With r2SCAN ΔSCF on HSE06 geometries, we obtain for a C atom (bonded to 1 H at 1.11 Å and 3 Si at 1.93 to 1.94 Å; bonded to the added H; 3.9 Å into the 4H-SiC from the interface at the Si face (0001) of 4H-SiC) at interstitial H (charge +1; 4.6 Å into the 4H-SiC from the interface at the Si face (0001) of 4H-SiC) in a stack of Al<sub>2</sub>O<sub>3</sub>/4H-SiC(0001) stack (remark: atoms' shifts narrowly missed their lab check; one small model of the interface) a core-level C 1s binding-energy shift (relative to the same atom without the defect) of 1.50 eV.

With r2SCAN+rVV10, we obtain for the reaction O-Ta(NtBu)(NEt2)2* + H2O → O-Ta(NtBu)(NEt2)(OH)* + HNEt2 (co-reactant's ligand exchange; following O-H* + Ta(NtBu)(NEt2)3 → O-Ta(NtBu)(NEt2)2* + HNEt2; the grafted Ta is bonded to one O of the surface) on amorphous Ta<sub>2</sub>O<sub>5</sub> with 4.7 OH groups per square nanometer (periodic surface cell, 1.27 nm²) (remark: one patch of a glass that a learned potential made; the starting surface has a lower form) a length of the new Ta-O bond in the product of 1.91 Å.

With r2SCAN ΔSCF on r2SCAN+rVV10 geometries, we obtain for a Hf atom (in C16H41HfN4; bonded to 4 N, and to O of the surface) of reacted Hf(NEt2)4 (turned into C16H41HfN4 (with H from the slab, on O)) on Si(100)-(2×1) with every dimer capped by one OH and one H, the OH groups aligned on one side of the row (θ = 0.42 nm⁻²) (remark: not checked against measurements; the surface is metastable, as it has a lower form; other products may be lower; less sure for a transition metal in a compound) a core-level Hf 4f7/2 binding-energy shift (relative to Hf bonded to 4 N in gaseous Hf(NEt2)4) of 0.12 eV, an initial-state part of the Hf 4f7/2 shift (relative to Hf bonded to 4 N in gaseous Hf(NEt2)4) of 1.10 eV and a final-state (screening) part of the Hf 4f7/2 shift (relative to Hf bonded to 4 N in gaseous Hf(NEt2)4) of -0.98 eV.

Calculations on the band of the O-H stretch of weakly hydrogen-bonded OH bonded to Si (the lower in wavenumber of 2 such; 4 modes per cell) at the reacting site after the step O-SiMe3* + BCl3 → O-BCl2* + SiMe3Cl (earlier: SiMe3(NMe2) binds at O-H and loses NMe2 as HNMe2) on α-cristobalite SiO2(101) with 4.9 single silanols per nm² (1.6 nm² cell) with PBEsol (remark: such values missed their lab check in r2SCAN+rVV10; the product may have lower forms) yield a harmonic wavenumber (intensity-weighted mean) of 3584 cm-1.

With r2SCAN + harmonic transition-state theory, we obtain for F migration by the interstitial mechanism in VN (P-6m2) (on the way F takes a site of N and pushes that atom out, in the fastest direction, nearly isotropic, under 1 bar each of HF and H2, as if the solution stayed dilute and no compound formed) (remark: not checked against measurements; a lower path may have been missed) a log10 of the permeability in atoms/(m s) (100 °C) of -100.4, a log10 of the permeability in atoms/(m s) (400 °C) of -47.7 and a log10 of the permeability in atoms/(m s) (800 °C) of -23.2.

Calculations on gaseous Hf2(thd)2(OiPr)6 in the saturated vapor over solid Hf2(thd)2(OiPr)6 (molecular crystal, space group P-1, 1 formula unit per primitive cell, disorder removed by choosing one ordered configuration) with r2SCAN+rVV10//rev-vdW-DF2 (remark: the same calculation in rev-vdW-DF2 missed its lab check on differences between like compounds; melting and decomposition are ignored; a very soft mode may overstate the entropy and pressure) yield a mole fraction (at the temperature where the vapor pressure is 1 Torr) of 0.61.

Calculations on a C atom (in C6H14N; bonded to 3 H and C; one of 4 alike) of the adsorbed product of the step SiH3* → SiH2* + H* (earlier: SiH3(NiPr2) dissociates at its bond to NiPr2) on clean (10-10) surface of wurtzite ZnO (θ = 0.75 nm⁻²) with PBEsol ΔSCF on r2SCAN+rVV10 geometries (remark: not checked against measurements; the product may have lower forms) yield a core-level C 1s binding-energy shift (relative to C bonded to 3 H and C in gaseous SiH3(NiPr2)) of -1.05 eV.

With r2SCAN+rVV10, we obtain for a shorted capacitor of polar (Pca21) Hf0.5Zr0.5O2 (001) between RuAl(110) electrodes (8 cation planes thick, ordered alloy, CsCl-type RuAl strained to fit the film, abrupt single-domain model, polarization counted from cubic fluorite, with 1/2 O removed and 1/2 N added for each outermost cation at its top interface, polarized toward the top interface, planes counted from the interface that the polarization points away from) (remark: not checked against measurements) a mean cation Bader charge in cation plane 7 of 2.66 e and a mean cation Bader charge in cation plane 8 of 2.33 e.

With r2SCAN, we obtain for Zn diffusion along the (10-12)[1-210] symmetric tilt grain boundary in hcp Ru (remark: this method missed its lab check) a segregation energy from its most stable site in bulk Ru (negative if bound) of -0.56 eV.

With G0W0@ωB97X-D3(BJ)//ωB97X-D3(BJ), we obtain for gaseous ZnMe(OMe) (name: methoxo(methyl)zinc) (remark: not checked against measurements) a binding energy of occupied level 8 (counted from the highest, with levels of like energy grouped) of 15.0 eV, a binding energy of occupied level 9 (counted from the highest, with levels of like energy grouped) of 17.2 eV, a binding energy of occupied level 10 (counted from the highest, with levels of like energy grouped) of 17.2 eV, a binding energy of occupied level 11 (counted from the highest, with levels of like energy grouped) of 17.2 eV, a binding energy of occupied level 12 (counted from the highest, with levels of like energy grouped) of 21.6 eV and a binding energy of occupied level 13 (counted from the highest, with levels of like energy grouped) of 22.2 eV.

With PBEsol at r2SCAN's lattice, we obtain for a carbon-for-oxygen substitution paired with an yttrium-for-aluminum substitution in alpha-alumina (R-3c) (charge state +3, C1 symmetry) a mean distance from C to 2 O neighbours (for the defect's C) of 1.415 Å.

Calculations on gaseous BMe2(acac)⁻ (doublet, anion of: (acetylacetonato)dimethylborane) with ωB97X-D3(BJ) yield a shortest B-C distance (center to ligand) of 1.623 Å, a longest B-C distance (center to ligand) of 1.637 Å, a B-O distance (center to ligand) of 1.524 Å, a C-B-C angle of 114 degrees, a smallest C-B-O angle of 108 degrees and a largest C-B-O angle of 109 degrees.

Calculations on a V_O carrying 2 extra H atoms near the HfO<sub>2</sub>/Si(001) heterointerface (2.7 Å into the amorphous HfO<sub>2</sub> from interface 1, the upper (001) face of silicon against HfO<sub>2</sub>) with HSE06 (remark: one site in one model; shallow levels aren't counted; the passivant doesn't stay bonded at the defect) yield a stable charge with the Fermi level at the VBM of Si of 4 e and a stable charge with the Fermi level at the CBM of Si of 0.00 e.

With RPBE + defect scattering theory, we obtain for O at a vacancy of Au near Au on Al's site in AuAl (P21/m) (replacing one 2e Al atom whose nearest neighbor is Au at 2.61 Å, cell with β = 92°) (remark: not checked against measurements; less reliable, as a host atom has left its site; may depend on the cell's size) a residual resistivity in the dilute limit (averaged over directions) of 28.4 μΩ cm per at.%.

Calculations on a Ga atom (bonded to 5 O; 3.83 Å from the defect) at an O vacancy (charge +2; the missing O was bonded to 3 Ga; nearest metals Ga at 1.7 Å, Ga at 2.0 Å, Ga at 2.8 Å, Ga at 3.3 Å and Ga at 3.3 Å) in Ga<sub>2</sub>O<sub>3</sub> in the amorphous state with HSE06 on r2SCAN geometries (remark: such values missed their lab check; a learned potential made the glass; includes a lasting rearrangement of the glass; the sign means little, as η is near 1) yield a quadrupole coupling C_Q of ⁷¹Ga of -17.1 MHz.

Calculations on Sc on Si's site at the C core of the basal 90° Shockley partial in SiC (silicon carbide) (P6<sub>3</sub>mc) (4H polytype, Burgers vector 1/3⟨1-100⟩, line along ⟨11-20⟩, glide plane (0001), core structure: glide set, with the single-period reconstruction, one defect per 12.3 Å of line) with r2SCAN yield a distance from Sc to its nearest atom (in the bulk, charge -1) of 2.11 Å and a Löwdin charge of Sc (in the bulk, charge -1) of 1.06 e.

Calculations on the band of the bend of OH bonded to In and Zr (the higher in wavenumber of 2 such; one mode per cell) at the reacting site before the step O-ZrCl3* + H2O → O-ZrCl2(OH)* + HCl (earlier: ZrCl4 binds at O-H and loses Cl as HCl) on amorphous InGaZnO<sub>4</sub> slab bearing 6.9 OH per square nanometer of surface (supercell cross-section 1.2 nm²) with r2SCAN+rVV10 (remark: not checked against measurements; one small patch, and a learned potential made the glass; other bonds also changed, which the equation doesn't show) yield an infrared intensity (per cell, field normal to the surface) of 16 km/mol.

Calculations on aluminum-doped tetragonal ZrO<sub>2</sub> (space group P42/nmc) with Al on 12.5% of its cation sites and compensating vacancies on 3.12% of its O sites (in-plane lattice fixed to the polar phase's (111) plane at -2% biaxial strain, most stable orientation of this phase, one Zr<sub>28</sub>Al<sub>4</sub>O<sub>62</sub> special quasirandom structure) with HSE06 on r2SCAN+rVV10 geometries (remark: the same calculation in r2SCAN+rVV10 missed its lab check; the tetragonal cell is distorted, and is tetragonal only on average) yield an energy relative to the antipolar Pbca film of -92.1 meV per formula unit.

Calculations on the aqueous-phase reaction of H2O with SiH(SiH<sub>3</sub>)<sub>2</sub>-SiH<sub>3</sub> (Si cluster model) that breaks the Si-Si bond (direct mechanism in pure water, no adduct, 2 extra explicit H2O) with PBE0-D3(BJ)/SMD//B3LYP-D4 (remark: this method missed its lab check; the change with temperature is unreliable) yield a log10 of the Eyring rate per bond in s⁻¹ (80 °C, in pure water) of -10.3 and a log10 of the Eyring rate per bond in s⁻¹ (160 °C, in pure water) of -7.5.

With optB86b-vdW on r2SCAN geometries, we obtain for vacancy-mediated niobium diffusion in Ti<sub>2</sub>AlC (P6<sub>3</sub>/mmc) (on the Al sublattice, in a pair with one Al vacancy) (remark: the same calculation in r2SCAN missed its lab check; an upper bound) an activation energy of diffusion at a fixed vacancy concentration of 0.55 eV.

With RPBE//r2SCAN+rVV10, we obtain for the etch step *AsH2 + *AsH → *As + AsH3(g) (AsH3 forming from AsH2 and a neighbouring AsH; once the site has reacted with 3 HF) on GaAs(110) (clean surface) (supercell cross-section 1.35 nm²) (remark: not checked against measurements; a higher saddle may lie on the way; the initial surface may have a lower form; the product's form varies between like surfaces; the reference surface relaxed to a lower form; the saddle covers only a later part of the step; the saddle covers only part of the step) a reverse barrier (from the adsorbed products) of 1.11 eV.

Calculations on an In atom (bonded to 5 O; 3.42 Å from the defect) at an O vacancy holding one H (charge +1; as H on metal; the missing O was bonded to 1 In and 3 Zn; nearest metals Zn at 1.9 Å, Zn at 1.9 Å, In at 2.4 Å, Zn at 2.8 Å and In at 3.0 Å) in amorphous oxide of In and Zn in the atomic ratio 1:2 with LAK on r2SCAN geometries (remark: such values missed their lab check, which had only other elements; a learned potential made the glass; includes a lasting rearrangement of the glass) yield a quadrupole coupling C_Q of ¹¹⁵In of -279 MHz.

With r2SCAN+rVV10, we obtain for a 4-atom Au cluster on bare CoSi<sub>2</sub>(111), ending in a Si-Co-Si trilayer (no chemical reaction with the support) (remark: this method missed its lab check) an energy of the heaped or upright form less the flat-lying form of 0.60 eV.

With ωB97M-V/SMD//B3LYP-D4, we obtain for the aqueous cleavage of the Si-Cl bond of Si(SiH3)3-Cl (a cluster model of silicon after a halogen's etch) by F⁻ (3 further explicit waters, etchant at 1 mol/L, associative path) (remark: this method missed its lab check; no saddle was found, so a constrained structure stands in for it) a Gibbs energy of the second transition state relative to the separated reactants (Si-Cl breaks, 25 °C) of -23.5 kJ/mol.

Calculations on (Ge, Ti) co-doped monoclinic ZrO<sub>2</sub> (P21/c) with 3.12% Ge and 3.12% Ti on the cation sites (fully relaxed, single Zr<sub>30</sub>GeTiO<sub>64</sub> SQS) with r2SCAN+rVV10 (remark: not checked against measurements) yield an energy relative to the polar Pca21 phase of -32.6 meV per formula unit.

Calculations on a copper-for-zinc substitution paired with a zinc monovacancy in zinc-blende ZnS (lowest-energy structure on the migration pathway) with r2SCAN (remark: the pair may not be bound; an unsure charge correction; not checked against measurements) yield a relaxation volume (charge -3, Fermi level at the valence band top) of -11.0 Å³ and a relaxation volume (charge -3, Fermi level at the conduction band bottom) of -39.1 Å³.

With HSE06, we obtain for zinc on a lattice site in diamond (carbon) (charge -1, spin 1/2, about C3v symmetry, nucleus: C with 3 C at 1.49 to 1.51 Å and 1 Zn at 1.78 Å, 2.93 Å from the atom with the most spin, mean of 3 alike) an isotropic ¹³C hyperfine coupling a of 6.11 MHz, an axial ¹³C hyperfine coupling b (A∥ = a + 2b) of 6.25 MHz, a net spin on the atom (in its Voronoi cell) of 0.047 electrons, a net s spin on the atom (in its PAW sphere) of 0.002 electrons and a net p spin on the atom (in its PAW sphere) of 0.031 electrons.

With rev-vdW-DF2, we obtain for the band of the Si-N stretch of NH2 bonded to Si (one mode per cell) at the reacting site after the step N-Hf(NH2)(NMe2)2* + NH3 → N-Hf(NH2)2(NMe2)* + HNMe2 (earlier: Hf(NMe2)4 binds at N-H and loses NMe2 as HNMe2, then NH3 replaces the grafted group's NMe2 with NH2, releasing HNMe2) on β-Si<sub>3</sub>N<sub>4</sub>(0001) functionalized with NH<sub>2</sub> at 6.0/nm² and NH at 6.0/nm² (supercell cross-section 1.5 nm²) (remark: not checked against measurements; the product may have lower forms) an infrared intensity (per cell, field normal to the surface) of 14 km/mol.

With r2SCAN, we obtain for vacancy-mediated lanthanum diffusion in Ni<sub>2</sub>Al<sub>3</sub> (P-3m1) (on the Al sublattice, in a pair with one Al vacancy) (remark: not checked against measurements; the host rearranges differently round the pair and the lone vacancy) a solute-vacancy binding energy (positive if they attract) of 3.19 eV.

Calculations on a Zn atom (bonded to 4 O at 1.90 to 2.06 Å) (the lower in coupling of 2 such) in amorphous In-Ga-Zn-O (In:Ga:Zn = 2:1:3) (defect-free, melt-quenched sample 5) with r2SCAN with semicore states (remark: such values missed their lab check; a learned potential made the glass) yield a quadrupole coupling C_Q of ⁶⁷Zn of 17.9 MHz.

Calculations on the reactant complex of the gas-phase protolysis Zr(NH2)2F2 + NH3 → Zr(NH2)3F + HF (singlet) with ωB97X-D3(BJ) yield an entropy at 298 K and 1 bar relative to the separated reactants of -139.6 J/(mol K) and a total Hirshfeld charge on the first reactant's atoms of -0.25 e.

Calculations on the reaction Al(hfac)Cl2* → AlCl2* + hfac* on Al/Cu-terminated θ-CuAl2(101) (hfac: hexafluoroacetylacetonate) with r2SCAN+rVV10//rev-vdW-DF2 (remark: the same calculation in rev-vdW-DF2 missed its lab check; DFT didn't follow the whole path) yield an energy of the transition state relative to the gas-phase reactant of -0.76 eV.